{"formula": "wurtzite AlN", "sg": "P63mc, hexagonal", "measured": "band gap 6.2 eV (wurtzite, 298 K)", "xc": "r2SCAN meta-GGA", "calculated band gap [eV]": 4.8}
{"formula": "BiSbOS2", "case": "sheet", "xc": "SCAN", "calculated band gap [eV]": 2.0}
{"formula": "alpha-SnO", "sg": "P4/nmm", "measured": "band gap 0.7 eV (indirect, approximate)", "xc": "LDA (VWN)", "remark": "doubtful: so small a gap may close between the k-points", "calculated band gap [eV]": 0.0}
{"formula": "As3 Sn4(10-11) surface", "sg": "R-3m, rhombohedral", "case": "10.6 Å slab", "measured": "bulk As3 Sn4 (laitakarite type, R-3m): band gap 0 eV (a metal, no gap)", "xc": "PBE+D3(BJ)", "calculated band gap [eV]": 0.0}
{"formula": "Cd2SeTe", "sg": "P3m1", "case": "(11-20) surface, 6.8 Å film", "xc": "RPBE", "calculated band gap [eV]": 1.7}
{"formula": "As2 Mg3", "sg": "Pn-3m, cubic", "measured": "As2 Mg3 (cubic, Ia-3): band gap 2.6 eV", "xc": "PW91", "calculated band gap [eV]": 0.6}
{"formula": "AlAsN2O", "sg": "Cc", "case": "(010) surface, 8.7 Å film", "xc": "HSE06@PBE", "calculated band gap [eV]": 3.6}
{"formula": "AlInGa6Sb8", "sg": "F-43m", "xc": "PBE+D4", "calculated band gap [eV]": 0.0}
{"formula": "Mo1 S8 Sn1 W2", "sg": "Pmm2, orthorhombic", "xc": "DFT-LDA", "calculated band gap [eV]": 0.0}
{"formula": "CaY2Te4", "sg": "P2/m", "xc": "HSE06@PBE", "calculated band gap [eV]": 1.3}
{"formula": "Al1 As3 Ga2", "sg": "Cm, monoclinic", "xc": "DFT (PBEsol)", "calculated band gap [eV]": 0.7}
{"formula": "In3AsSb2", "sg": "P3m1", "xc": "revPBE", "calculated band gap [eV]": 0.0}
{"formula": "Ba1 Bi2 O4", "case": "two-dimensional structure", "xc": "rSCAN", "calculated band gap [eV]": 3.3}
{"formula": "TiO2(B)", "sg": "C2/m", "case": "(001) surface, 12.7 Å film", "measured": "TiO2 (TiO2 (B), C2/m): band gap 3.0 eV (n-type)", "xc": "DFT (PBEsol)", "calculated band gap [eV]": 2.4}
{"formula": "S3 Se1 Zr2", "case": "two-dimensional structure", "xc": "DFT (PBE)", "calculated band gap [eV]": 0.7}
{"formula": "Mg1 Si1 Te3", "sg": "R3m, rhombohedral", "case": "two-dimensional structure, thickness of 3 layers", "xc": "r2SCAN meta-GGA", "calculated band gap [eV]": 0.0}